Crystal & Symmetry & Theory & Remark & Energy of mixing from Ba2ZrTiO6 and Sr2ZrTiO6 in the P4mm structure [meV/atom] \\
\hline
BaSrZrTiO$_6$ & Pmm2, #25 & LDA+U & doubtful: it includes the strain energy of another functional's geometry & 2.578 \\